{"formula": "HfO₂:Ga,V (9.38 and 9.38 cat%, respectively) in the monoclinic P21/c phase", "case": "stress-free, one quasi-random Hf26Ga3V3O64 cell", "xc": "r2SCAN meta-GGA", "remark": "not checked against measurements", "mean optical permittivity": 4.81}
{"formula": "cubic TiN", "sg": "Fm-3m", "case": "(223) facet, unreconstructed, vicinal to Ti-ended (111), lowest-energy edge termination in PBEsol at midway chemical potentials, whose least coordinated atom is N with 3 neighbours, with 1.3 more N atoms per period than the crystal and its terraces would have", "xc": "RPBE on rescaled PBEsol geometries", "remark": "not checked against measurements", "work function [eV]": 4.17, "measured": "TiN (Fm-3m): work function 4.7 eV"}